crystal, case, functional, remark, electric quadrupole coupling constant C_Q of the ²H nucleus [MHz], quadrupolar asymmetry parameter ηQ
amorphous Ga-Zn oxide (Ga:Zn = 1:1), "H atom (of a hydroxyl; nearest O at 1.013 and 1.57 Å; its O has Ga at 1.83 Å (which has 4 O), Ga at 1.92 Å (5 O)) at interstitial H (charge +1; as a hydroxyl; nearest metals Zn at 2.5 Å, Ga at 2.5 Å, Ga at 2.5 Å, Ga at 2.6 Å and Zn at 2.8 Å)", LAK on r²SCAN geometries, "such values missed their lab check, which had only other elements; a learned potential made the glass; includes a lasting rearrangement of the glass", 0.158, 0.17
amorphous InGaZnO_x (In/Ga/Zn molar ratio 1/4/1), "H atom (of a hydroxyl; nearest O at 0.993 and 1.61 Å; its O has Ga at 1.84 Å (which has 5 O), Zn at 1.93 Å (4 O)) at interstitial H (charge +1; as a hydroxyl; nearest metals Zn at 2.5 Å, Ga at 2.5 Å, Ga at 2.6 Å, Zn at 2.6 Å and Ga at 2.7 Å)", HSE06 on r²SCAN geometries, "such values missed their lab check, which had only other elements; a learned potential made the glass", 0.199, 0.10